Simulation summary

* reaction Ru(EtCp)2* + H* → Ru(EtCp)* + EtCpH* on Ru(0001) precovered with 10.1 H per nm², 1.59 nm² cell, EtCpH: 1-ethylcyclopentadiene: harmonic transition-state theory on r2SCAN+rVV10//rev-vdW-DF2 (remark: the same calculation in rev-vdW-DF2 missed its lab check on clean surfaces' barriers; the search may have missed a lower arrangement of the layer; the path may rise further; only an estimate, as no saddle converged; may be too fast, as any rise to the separated fragments isn't counted) log10 of the forward rate constant in site⁻¹ s⁻¹ at 200 °C and unit coverages 1.2, log10 of the forward rate constant in site⁻¹ s⁻¹ at 300 °C and unit coverages 3.3, log10 of the forward rate constant in site⁻¹ s⁻¹ at 400 °C and unit coverages 4.7